Within r2SCAN+rVV10, the band of the bend of OH bonded to Si (the lower in wavenumber of 2 such; 2 modes per cell) at the reacting site after the step O-H* + SiMe3(OMe) → O-SiMe2(OMe)* + CH4 on a-SiO2 surface at a coverage of 4.1 OH/nm² (simulation cell of 1.5 nm²) (remark: such values missed their lab check in r2SCAN+rVV10; one small patch, and a learned potential made the glass; the product may have lower forms) is found to have a lowest harmonic frequency in the band of 1062 cm^-1 and a maximum harmonic wavenumber among the band's modes of 1095 cm^-1.